r2SCAN+rVV10 with HSE06 band edges predicts that the hexagonal Hf5Al3N(0001)/fergusonite PrNbO4(22-1) interface (remark: this method failed a lab check: a barrier's change between two metals on one substrate; 4f levels left out) has an n-type Schottky barrier of 0.69 eV and a p-type Schottky barrier of 4.55 eV.
r2SCAN+rVV10 predicts that the trigonal BaMg2Sb2(0001)/orthorhombic BaSiO3(001) interface has an interfacial work of separation of 0.84 J/m², a shortest interatomic distance across the interface of 1.95 Å and a potential step due to the interface dipole of 2.26 eV.
r2SCAN+rVV10 gives the orthorhombic Si2N2O(110)/TiO2(101) [I41/amd] interface an interfacial work of separation of 1.53 J/m², a shortest interatomic distance across the interface of 1.68 Å and a potential step due to the interface dipole of 0.98 eV.
r2SCAN with HSE06 band edges predicts that Gd3Si5 in contact with Si(111), with interfacial Pt (remark: this method failed its lab check; 4f levels left out) has an n-type Schottky barrier of 0.19 eV and a p-type Schottky barrier of 0.93 eV.
r2SCAN+rVV10 predicts that Au(111) on Ga-terminated Ti2GaC(0001) has an equilibrium interface separation d_eq of 2.15 Å.
r2SCAN+rVV10 with HSE06 band edges predicts that rhombohedral RbDyS2(10-14)/SiO2(100) [I-42d] (remark: 4f levels left out) has a valence band offset of RbDyS2 with respect to SiO2 of 2.62 eV and a conduction band offset of RbDyS2 with respect to SiO2 of -2.07 eV.
r2SCAN+rVV10 predicts that F-43m BeTe(110) on I-42d ZnGeAs2(110), fit 4 has an interfacial work of separation of 0.50 J/m², a shortest interatomic distance across the interface of 2.18 Å and an interface dipole barrier of -0.21 eV.
r2SCAN with HSE06 band edges predicts that MgB2 in contact with H-terminated diamond(001) (remark: this method failed its lab check) has an n-type Schottky barrier of 4.90 eV and a p-type Schottky barrier of 0.40 eV.
r2SCAN+rVV10 with HSE06 band edges gives F-43m SiGe(110) on R-3 CaSnO3(10-14) a valence band offset of SiGe with respect to CaSnO3 of 3.85 eV and a conduction band offset of SiGe with respect to CaSnO3 of 0.05 eV.
r2SCAN+rVV10 predicts that Pm-3m ErMg(110) on Pmc21 InGaN2(100) [wurtzite (11-20)] has a shortest interatomic distance across the interface of 2.10 Å and a potential step due to the interface dipole of 0.06 eV.
r2SCAN+rVV10 predicts that Fm-3m YSe(100) on Pm-3m NbRh3(100) has an interfacial work of separation of 2.77 J/m², a shortest interatomic distance across the interface of 2.89 Å and a work function of YSe minus that of NbRh3 of -1.44 eV.
r2SCAN+rVV10 with HSE06 band edges predicts that I-42d CuInSe2(103) on I-42d AgGaS2(103) (remark: not checked against measurements) has a valence band offset of CuInSe2 with respect to AgGaS2 of 0.74 eV and a conduction band offset of CuInSe2 with respect to AgGaS2 of -0.79 eV.
r2SCAN+rVV10 predicts that Fd-3m Pd13Te3(100) on Pnnm PtGe2(101) has an interfacial work of separation of 2.72 J/m², a shortest interatomic distance across the interface of 2.39 Å and a work function of Pd13Te3 minus that of PtGe2 of 0.11 eV.
r2SCAN+rVV10 with HSE06 band edges gives the cubic CoSi2(111)/tetragonal CuGaSe2(101) interface (remark: this method failed a lab check: a barrier's change between two metals on one substrate) an n-type Schottky barrier of 0.54 eV and a p-type Schottky barrier of 0.82 eV.
r2SCAN+rVV10 gives Fm-3m Pt(100) on Fm-3m RbF(100) (remark: this method failed a lab check: work of separation) an interfacial work of separation of 0.38 J/m².
r2SCAN+rVV10 gives the orthorhombic Zn2SnO4(010) [spinel (110)]/cubic CdS(110) interface an interfacial work of separation of 1.36 J/m², a shortest interatomic distance across the interface of 2.20 Å and a potential step due to the interface dipole of -0.20 eV.